DFT results

According to DFT (PBEsol), LaAlO3 (Imma) (-1% uniaxial strain along [001]) has a mean electron mass of 0.61 m_e. At the rev-vdW-DF2 level, CdH2O2 (P-3m1) shows a mean electron mass of 0.31 m_e. At the r2SCAN meta-GGA level, an atomically thin sheet of In3GaSe3S (+0.75% biaxial strain in its plane) shows a mean electron mass of 0.22 m_e. At the DFT (PBEsol) level, Sn3Ge3N8 (R3) shows a mean electron mass of 0.13 m_e.